First-principles data

DyAl2Si2 [No. 164], (10-11) facet, film thickness 12.6 Å; PBEsol (remark: not the ground state); magnetic moment: 0.91 μ_B/atom
NbVO4 [No. 63]; optB88-vdW; magnetic moment: 0.33 μ_B/atom